Calculated properties

## glassy 9.5Bi2O3-8.9Nb2O5-81.7TeO2 (mol%)
r²SCAN+rVV10 results
remark: a learned potential made the glass
optical relative permittivity ε_opt: 4.73
total static dielectric constant: 30.1